Computed values

crystal	case	method	shortest aluminum–sulfur distance, from the molecule to an inhibitor [Å]	height of the precursor Al atom above the topmost heavy atom of the undisturbed layer [Å]	net molecular charge in the adsorbed state (Bader partitioning) [e]
pristine W(110)	trimethylaluminium adsorbed on a full inhibitor layer of butanethiol (bound by BuSH → C4H9* + S* + ½ H2; 2.7 per nm²), 1.48 nm² of surface per supercell	r2SCAN+rVV10	2.54	-0.2	0.00